DFT-r2SCAN gives α-aluminum orthoarsenate a density ρ of 3.34 g/cc, an energy relative to competing phases of -91 meV/atom and a crystal binding energy relative to isolated atoms of 5.15 eV/atom. Measurements on it find a density of 3.32 g/cm³ (alarsite).
DFT-r2SCAN gives CaBeSe2 [I-42d] a density ρ of 3.88 g/cc, an energy relative to competing phases of 193 meV/atom and a crystal binding energy relative to isolated atoms of 4.17 eV/atom.
r²SCAN+rVV10 gives triclinic CaGe₂O₅ a density ρ of 4.90 g/cc, an energy relative to competing phases of 7 meV/atom and a crystal binding energy relative to isolated atoms of 5.42 eV/atom. In experiments on CaGe2O5 (phase not stated), the density is 4.86 g/cm³.
r²SCAN+rVV10 gives RbKSn2O3 [R-3m] a density ρ of 4.47 g/cc, an energy relative to competing phases of 6 meV/atom and a crystal binding energy relative to isolated atoms of 4.08 eV/atom.
DFT-r2SCAN predicts that PdSc₂O₄ [I4/mmm] has a density ρ of 5.45 g/cc, an energy relative to competing phases of 346 meV/atom and a Fermi-level density of states of 0.24 per eV per atom.
r²SCAN+U predicts that SrMgV(PO₄)₂ [P-1] has a density ρ of 3.74 g/cc and an energy relative to competing phases of 19 meV/atom.
r²SCAN+rVV10 predicts that chalcopyrite cadmium tin diarsenide has a density ρ of 5.65 g/cc, an energy relative to competing phases of -52 meV/atom, a crystal binding energy relative to isolated atoms of 2.91 eV/atom and a Fermi-level density of states of 0.00 per eV per atom. Measurements on it find a density of 5.716 g/cm³ (chalcopyrite, 298 K, X-ray).
DFT-r2SCAN predicts that Mg₄CuIn₃ [P4/mmm] has a density ρ of 5.04 g/cc, an energy relative to competing phases of 27 meV/atom, a crystal binding energy relative to isolated atoms of 2.35 eV/atom and a Fermi-level density of states of 0.35 per eV per atom.
r²SCAN+rVV10 predicts that K₂SnAs₂S₆ [P-3] has a density ρ of 3.23 g/cc, an energy relative to competing phases of -30 meV/atom and a crystal binding energy relative to isolated atoms of 3.46 eV/atom. Experimentally, K2SnAs2S6 (phase not stated) has a density of 3.18 g/cm³ (calculated from X-ray cell).
r²SCAN+rVV10 predicts that HgGa₄P₄Se [R3m] has a density ρ of 5.28 g/cc, an energy relative to competing phases of 29 meV/atom and a crystal binding energy relative to isolated atoms of 3.41 eV/atom.
r²SCAN+U predicts that Li₅Fe₃As₂O₁₀ [P1] has a density ρ of 4.50 g/cc and an energy relative to competing phases of 148 meV/atom.
r²SCAN+rVV10 gives BiVO4 [Pbcn] a density ρ of 6.85 g/cc, an energy relative to competing phases of 14 meV/atom and a crystal binding energy relative to isolated atoms of 5.31 eV/atom. Experimentally, it has a density of 6.63 g/cm³ (pucherite, calculated from unit cell, X-ray).
DFT-r2SCAN gives Tb₃OsB₇ [Cmcm] a density ρ of 9.46 g/cc, an energy relative to competing phases of -9 meV/atom and a Fermi-level density of states of 0.14 per eV per atom.
r²SCAN+rVV10 predicts that Ba₃Rh₂In₂ [C2/m] has a density ρ of 5.97 g/cc, an energy relative to competing phases of 130 meV/atom, a crystal binding energy relative to isolated atoms of 3.71 eV/atom and a Fermi-level density of states of 0.59 per eV per atom.
DFT-r2SCAN predicts that Cu₅Ge₂ [Cmcm] has a density ρ of 8.30 g/cc, an energy relative to competing phases of 68 meV/atom, a crystal binding energy relative to isolated atoms of 3.82 eV/atom and a Fermi-level density of states of 0.34 per eV per atom.
DFT-r2SCAN predicts that Tl₂Ba₃O₆ [I4/mmm] has a density ρ of 7.50 g/cc, an energy relative to competing phases of 7 meV/atom and a crystal binding energy relative to isolated atoms of 4.43 eV/atom.